HSE06 on r2SCAN geometries run on amorphous InGaZnO4 of low density (5.24 g/cm³), O atom (bonded to 2 Ga and 1 Zn at 1.84 to 2.02 Å), defect-free, quenched sample 7 (remark: such values missed their lab check; a learned potential made the glass) finished: nuclear quadrupole coupling constant C_Q of ¹⁷O = 5.51 MHz